the Cl-transfer step from adsorbed MoCl<sub>5</sub> to the Mo(110) surface, MoCl<sub>5</sub>* → MoCl<sub>4</sub>* + Cl* was studied in r2SCAN+rVV10//rev-vdW-DF2 (remark: this method puts whole depositions too far uphill), where its reaction energy (each species adsorbed separately) equals -1.32 eV. Within r2SCAN meta-GGA, an O vacancy in a stack of amorphous ZrO2 between TiN(001) electrodes with 5.2 more O per nm² (7.8 Å from the electrode's outer plane at interface 1, in the amorphous ZrO2, at a site bonded to 3 Zr, 8.6×10¹³ per cm²) (remark: one site in one model; the defect moves or rebonds away from this site; includes another atom's leaving its site) is found to have a charge state at the electrode's Fermi level of 2 e, a number of Bader electrons that the electrode gains from the defect of 0.65 and a shortest distance across the vacancy, Zr-Zr of 3.15 Å. Within CCSD(T)//ωB97X-D3(BJ), the gas-phase ion-pair formation e⁻ + SiMe(NH2)2 → Si(NH2)2⁺ + CH3⁻ + e⁻ (remark: not checked against measurements) is found to have a thermochemical threshold energy at 0 K of 9.82 eV. A Si-on-Hf antisite (SiHf) in hafnon (HfO<sub>4</sub>Si) (charge -1, spin 1/2, about C1 symmetry, nucleus: Si with 3 O at 1.74 to 1.78 Å, part of the defect and with the most spin) was studied in DD-PBE0 on HSE06 geometries (remark: the isotropic part lacks core polarization), where its isotropic ²⁹Si hyperfine coupling a equals -2643 MHz and its axial ²⁹Si hyperfine coupling b (A∥ = a + 2b) equals -49.2 MHz. the reaction TeF<sub>5</sub>(g) → TeF<sub>4</sub>(g) + F(g) was studied in PBE0-D3(BJ)//ωB97X-D3(BJ) (remark: not checked against measurements), where its bond dissociation energy at 0 K equals 1.71 eV. the first transition state in the wet etching of SiO<sub>2</sub> by F⁻(aq), modeled as Si-O bond breaking in the Si(OH)<sub>3</sub>-OSi(OH)<sub>3</sub> cluster (1 further explicit water, etchant at 1 mol/L, associative path; at this point: Si-F forms) was studied in ωB97M-V/SMD//B3LYP-D4, where its Si-O Wiberg bond order (bond to the leaving group) equals 0.67, its intrinsic atomic orbital charge on the central Si equals 1.91 e, its intrinsic atomic orbital charge on the leaving O equals -1.03 e and its Si-F Wiberg bond order (forming bond) equals 0.27. Within r2SCAN+rVV10 with HSE06 band edges, the O interstitial (O<sub>i</sub>) in cristobalite-like GeSe<sub>2</sub> [I-42d] (remark: a lower state may be missing; such peaks were too low in GaN) is found to have an emission peak if radiative (hole capture at charge -2) of 0.64 eV. Within r2SCAN meta-GGA, t-phase Hf<sub>0.5</sub>Zr<sub>0.5</sub>O<sub>2</sub> (space group P42/nmc) with 37.5 cation% Ce (unstressed, disorder represented by a single Ce<sub>12</sub>Hf<sub>10</sub>Zr<sub>10</sub>O<sub>64</sub> quasirandom cell) (remark: not checked against measurements; the tetragonal cell is distorted, and is tetragonal only on average) is found to have a mean optical permittivity of 5.69. a Pca2_1 ZrO<sub>2</sub> (011) slab in vacuum (8 cation layers) (P ∥ c, OH⁻(ads) on the P+ face and H⁺(ads) on the P− face, 2 of each per 38 Å² cell) was studied in r2SCAN+rVV10 (remark: not checked against measurements), where its mean bond length of OH bound to 3 cations (at the polarization's negative face) equals 2.38 Å and its mean Bader charge of OH bound to 3 cations (at the polarization's negative face) equals -0.75 e. Within rev-vdW-DF2, Ti(NH)I* → Ti(HI)N* on N/Ti-terminated TiN(100) (remark: this method missed its lab check) is found to have an activation barrier from the adsorbed reactant of 3.02 eV. the elementary step N<sub>2</sub>H<sub>4</sub>* + F* → NH<sub>2</sub>NH* + HF* on β-Mo<sub>2</sub>N(001) with mixed Mo/N termination was studied in harmonic transition-state theory on r2SCAN+rVV10//rev-vdW-DF2 (remark: the same calculation in rev-vdW-DF2 missed its lab check on barriers), where its log10 of the backward rate constant in s⁻¹ (300 °C, per site at unit coverages) equals 10.0. Within LAK on r2SCAN geometries, an O atom (bonded to 3 In and 1 Ga; to 4 In without the defect; 3.00 Å from the defect) at an O vacancy holding one H (charge -1; as H on metal; the missing O was bonded to 3 In and 1 Ga; nearest metals In at 2.0 Å, Ga at 2.1 Å, In at 2.5 Å, In at 3.3 Å and In at 3.6 Å) in amorphous ternary oxide containing indium and gallium in a mole ratio of 3 to 1 (remark: such values missed their lab check; a learned potential made the glass; it may ionize in a larger cell; metals trap two of the electrons, and in HSE06 such forms are almost never as stable as charge +1; includes a lasting rearrangement of the glass) is found to have a quadrupole coupling C_Q of ¹⁷O of 2.29 MHz. F-43m SiGe containing 3.7×10²⁰ cm⁻³ of Sb_Ge defects (1.56% of Ge sites) (ordered alloy supercell, periodic charge-neutral doping, pristine r2SCAN lattice constants, SOC not included) was studied in r2SCAN meta-GGA (remark: not checked against measurements), where its number of free electrons per dopant equals 1. Os_W in free-standing monolayer 2H-WSe<sub>2</sub> was studied in HSE06 hybrid DFT (remark: a hybrid suits the metal reservoir poorly; not checked against measurements), where its formation energy when neutral (from hcp Os and bcc W) equals 2.53 eV. Within binary-encounter-Bethe (BEB) theory on Hartree-Fock orbitals with an ωB97M-V threshold, gaseous AuBr2 (name: gold dibromide) (remark: not checked against measurements; Hartree-Fock's electronic state may differ from DFT's) is found to have a peak total electron-impact ionization cross section of 12.3 Å² and an electron energy at the peak of the ionization cross section of 69 eV. An O atom (bonded to 1 Ga and 2 Zn; 3.64 Å from the defect) at interstitial H (charge -1; as a hydroxyl; nearest metals Zn at 2.5 Å, In at 2.9 Å, Ga at 3.3 Å, Ga at 3.4 Å and Zn at 3.6 Å) in amorphous InGaZnO4 of low density (4.75 g/cm³) was studied in LAK on r2SCAN geometries (remark: such values missed their lab check; a learned potential made the glass; it may ionize in a larger cell; metals trap two of the electrons, and in HSE06 such forms are almost never as stable as charge +1), where its quadrupole coupling C_Q of ¹⁷O equals 5.18 MHz. a pair of neutral Li and Sr atoms in vacuum (classical trajectories on the repulsive branch of the lowest potential curve found, at the stated c.m. energy) was studied in scalar-relativistic r2SCAN (remark: not checked against measurements), where its momentum-transfer cross section (at 100 eV) equals 2.15 Å², its momentum-transfer cross section (at 300 eV) equals 1.03 Å², its momentum-transfer cross section (at 1000 eV) equals 0.420 Å² and its momentum-transfer cross section (at 3000 eV) equals 0.152 Å². Within ωB97M-V//ωB97X-D3(BJ), gas-phase fragmentation of the WOBr⁻ anion to WO⁻ and atomic bromine (remark: not checked against measurements; a ground state's spin is unsure) is found to have a dissociation energy at 0 K of 4.71 eV. Within rev-vdW-DF2, C<sub>6</sub>H<sub>6</sub> adsorbed on the Ru(10-15) surface (remark: this method missed its lab check) is found to have an adsorption energy (negative if bound) of -2.53 eV and a formation energy (against CH4(g) and H2(g)) of 3.83 eV. The reaction SiH3(NSi2H6) → SiH3* + NSi2H6* (opening one of the surface's Si-Si bonds) on H-terminated Si(100)-(2×1), one H per surface dimer atom (lateral cell area: 1.18 nm²) was studied in r2SCAN+rVV10 (remark: this method missed its lab check on barriers), where its activation barrier (from the adsorbed state) equals 1.88 eV and its transition-state energy (relative to the separated reactants) equals 1.46 eV. Within scalar-relativistic ωB97M-V, an isolated pair of neutral As and Xe atoms (lowest electronic state found, relative to the separate atoms) (remark: not checked against measurements) is found to have an interaction energy (0.3 Å apart) of 10472.8 eV, an interaction energy (0.35 Å apart) of 7116.4 eV, an interaction energy (0.4 Å apart) of 4975.1 eV, an interaction energy (0.45 Å apart) of 3503.4 eV, an interaction energy (0.5 Å apart) of 2546.8 eV and an interaction energy (0.6 Å apart) of 1451.6 eV. Within PBE0-D3(BJ) on r2SCAN+rVV10 geometries, the reaction Si-C + NH3 → Si-NH2 + H-C of one molecule with one Si-C bond in CH<sub>2</sub>-bridged OSG (SiCOH) with CH<sub>2</sub> at 25% of the bridging sites (modeled as Si<sub>32</sub>C<sub>16</sub>O<sub>48</sub>H<sub>32</sub>) (single typical site: bond length 1.87 Å, Si under attack with 2 O and 2 C neighbors, departing C with 2 H and 2 Si neighbors and angles to the bond of 109°, 110° and 111°) (remark: not checked against measurements; the glass is a bond-switching model) is found to have an energy of the molecule beside the bond before it reacts (relative to the free gas and the empty glass) of -0.43 eV. a pair of neutral H and V atoms in vacuum (lowest state found, V(r)/(Z_1Z_2e²/4πε_0r)) was studied in scalar-relativistic r2SCAN (remark: not checked against measurements), where its screening function (0.25 Å apart) equals 0.287 and its screening function (0.3 Å apart) equals 0.234. Within ωB97X-D3(BJ), gaseous AlMe(nBu) (name: butyl(methyl)aluminium) is found to have a shortest Al-C distance (center to ligand) of 1.974 Å, a longest Al-C distance (center to ligand) of 1.980 Å and a C-Al-C angle of 118 degrees. Within CCSD(T)//ωB97X-D3(BJ), cleavage of the SbCl<sub>3</sub>–H<sub>2</sub>O bond in gas-phase SbCl<sub>3</sub>(OH<sub>2</sub>) (remark: not checked against measurements) is found to have a bond dissociation energy at 0 K of 0.26 eV. the Σ9 (111)/(-1-15)[1-10] asymmetric tilt grain boundary in fcc Ir was studied in PBEsol + Landauer transport (remark: the same calculation in r2SCAN missed its lab check), where its specific resistance equals 0.508 fΩ m², its mean electron reflection probability (incident from the (111) grain) equals 48.3 %, its mean electron reflection probability (incident from the (-1-15) grain) equals 52.0 % and its Landauer conductance per area equals 0.9875 ×10¹⁵ S/m². Within r2SCAN meta-GGA, the H interstitial (H<sub>i</sub>) in hexagonal BN (at the measured lattice, charge -1, C3v symmetry, local vibrational mode: the only one, mainly a stretch of B-H) is found to have a harmonic wavenumber of 2554 cm-1, a harmonic wavenumber (D in place of the defect's H) of 1862 cm-1 and a harmonic wavenumber (¹⁰B in place of ¹¹B at a B 1.21 Å from the defect's H) of 2561 cm-1. a normal Si-Si bond near the interface between nitrided SiO<sub>2</sub> and Si(001) (1.2 Å into the Si from interface 1, total charge 0, reaction: Si-Si + HCl → Si-Cl + H-Si) was studied in r2SCAN meta-GGA (remark: one path at one site in one model; not checked against measurements), where its energy of the initial state relative to the neutral site alone and HCl in the gas equals -0.13 eV and its energy of the final state relative to the neutral site alone and HCl in the gas equals -0.12 eV. gas-phase Si(NCO)<sub>3</sub>⁺ production via e⁻ + Si(NCO)<sub>4</sub> → Si(NCO)<sub>3</sub>⁺ + NCO + 2e⁻ was studied in r2SCAN-D4//ωB97X-D3(BJ) (remark: not checked against measurements), where its thermochemical threshold energy at 0 K equals 12.47 eV. the Al(CH<sub>3</sub>)I<sub>2</sub>* → AlI<sub>2</sub>* + CH<sub>3</sub>* reaction on aluminum-terminated γ-TiAl(110) was studied in harmonic transition-state theory on r2SCAN+rVV10//rev-vdW-DF2 (remark: the same calculation in rev-vdW-DF2 missed its lab check on barriers; the slab's lower magnetic state isn't used), where its log10 of the forward rate constant in s⁻¹ (200 °C) equals 9.4, its log10 of the forward rate constant in s⁻¹ (300 °C) equals 9.9, its log10 of the forward rate constant in s⁻¹ (400 °C) equals 10.2, its log10 of the backward rate constant in s⁻¹ (300 °C, per site at unit coverages) equals 11.2 and its log10 of the reaction probability per collision from the gas (300 °C) equals 0.0. the gas-phase reaction AsH2(OiPr) → AsH3 + Me2CO was studied in transition-state theory on ωB97M(2)//PBE0-D3(BJ) (remark: not checked against measurements), where its log10 of the high-pressure rate constant in s⁻¹ (200 °C) equals -17.4, its log10 of the high-pressure rate constant in s⁻¹ (300 °C) equals -12.1 and its log10 of the high-pressure rate constant in s⁻¹ (400 °C) equals -8.3. the intermediate in the aqueous cleavage of the Si-O bond of Si(OSi(OH)3)2(OH)-OSi(OH)3 (a cluster model of SiO2) by F⁻ (3 further explicit waters, etchant at 1 mol/L, associative path; at this point: adduct) was studied in B3LYP-D4/C-PCM, where its Si-O distance (bond to the leaving group) equals 1.798 Å, its Si-F distance (new bond) equals 1.749 Å and its angle between the new bond and the bond to the leaving group equals 176 degrees.